{"compound": "tetragonal Hf₂ZrTiO₈", "space_group": "I4̄2m", "method": "HSE06", "volume [Å³/atom]": 10.9}
{"compound": "Pt3RhCu2Al6", "space_group": "I4mm", "system": "+2% biaxial strain in the (001) plane", "method": "r2SCAN+D3(BJ)", "volume [Å³/atom]": 13.8}
{"compound": "rhombohedral PtCuAl₄", "space_group": "R3̄m", "method": "MS0", "formation energy [eV/atom]": -0.61}
{"compound": "rhombohedral ordered In₀.₂₅Ga₀.₇₅N", "space_group": "R3m", "method": "r2SCAN", "remark": "without LO-TO splitting", "highest zone-center phonon [cm-1]": 729}
{"compound": "monoclinic Ba₂HgSOBr₂", "space_group": "Cm", "method": "PBEsol", "mean electronic relative permittivity": 4.080, "long-wavelength refractive index (mean over directions)": 2.020}
{"compound": "MgTlInSnS4", "space_group": "I222", "method": "r2SCAN+rVV10", "remark": "doubtful: the cell and its end members may not have kept one structure", "energy of mixing from MgTl2SnS4 and MgIn2SnS4 in the I-42m structure [meV/atom]": 1.757}
{"compound": "tetragonal ScGa₂AlN₄", "space_group": "I4̄", "method": "PBEsol", "electron effective mass [m_e]": 0.39}
{"compound": "MgTlO6Br", "space_group": "P312", "method": "PBEsol", "formation energy [eV/atom]": -0.59}
{"compound": "cubic NaCdBi", "space_group": "F4̄3m", "method": "MACE-MPA-0 (machine-learned potential)", "lowest optical phonon at the zone centre (negative if imaginary) [cm⁻¹]": 82.22}
{"compound": "orthorhombic BaSr₃SbBr₅", "space_group": "Imm2", "system": "(010) in-plane biaxial strain of -0.8%", "method": "r2SCAN", "energy relative to the unstrained cell [meV/atom]": 0.807, "mean in-plane stress, positive in tension [GPa]": -0.432}
{"compound": "rhombohedral CsKScInCl₆", "space_group": "R3", "method": "r2SCAN", "static dielectric constant": 11.9}
{"compound": "orthorhombic SrPdH₄", "space_group": "Immm", "system": "+4.5% shear deformation between [001] and [100]", "method": "HSE06", "remark": "without LO-TO splitting", "highest zone-center phonon [cm-1]": 1968}
{"compound": "ZrTiVO", "space_group": "Immm", "method": "PBEsol", "density of states within about 0.4 eV of the Fermi level [states/eV per atom]": 0.839, "shear modulus (Hill average) [GPa]": 43.82, "Young's modulus (Hill average) [GPa]": 121.1, "highest zone-centre vibration of the computed cell [cm⁻¹]": 531.5, "energy of mixing from ZrTi2O and ZrV2O in the Cmmm structure [meV/atom]": -2.429, "Poisson's ratio (Hill average)": 0.382}
{"compound": "Ca4TeSI2", "space_group": "P2/m", "method": "r2SCAN", "mean distance from the Ca site to its 6 nearest neighbours [Å]": 3.129}
{"compound": "ZnCdSn3O8", "space_group": "Cm", "method": "SOGGA", "remark": "doubtful: it includes the strain energy of another functional's geometry", "formation energy [eV/atom]": -1.55}
{"compound": "monoclinic zirconium molybdate (ZrMo₂O₈)", "space_group": "C2/m", "method": "rVV10", "formation energy [eV/atom]": -2.53}
{"compound": "tetragonal Ni₂CuGa₄", "space_group": "I4/mmm", "method": "PBEsol", "bulk modulus [GPa]": 134}
{"compound": "rhombohedral ScInS₂", "space_group": "R3m", "method": "SG4", "volume [Å³/atom]": 21.4}
{"compound": "cubic ordered Sn₀.₃₇₅Si₀.₁₂₅Ge₀.₅", "space_group": "P4̄3m", "method": "GFN1-xTB (tight binding)", "volume [Å³/atom]": 26.7}
{"compound": "tetragonal Ca₅Ga", "space_group": "P4/mmm", "method": "r2SCAN", "resistivity from phonons at 300 K (in the basal plane) [μΩ cm]": 20.49, "resistivity from phonons at 300 K (along c) [μΩ cm]": 17.24, "electron-phonon coupling constant λ": 0.210, "electrons' mean free path at 300 K [nm]": 13.48}
{"compound": "NbZn2Al", "space_group": "P4/mmm", "method": "PBEsol+DMFT", "largest lasting moment of a d shell in the paramagnet [μB]": 0.081, "largest instantaneous moment of a d shell [μB]": 1.720, "mass enhancement of the quasiparticles": 1.081}
{"compound": "cubic RuPt₃", "space_group": "Pm3̄m", "method": "r2SCAN", "computed band gap [eV]": 0.00}
{"compound": "trigonal TiTa₂Mo₆", "space_group": "P3̄1m", "method": "LAK", "formation energy [eV/atom]": -0.11}
{"compound": "B1 magnesium selenide", "method": "r2SCAN", "energy relative to the NiAs type structure [meV/atom]": -11.44}